C4H20Al4Cl2P2O6 (space group P-1) / HSE06+D3 / calculated energy band gap: 3.18 eV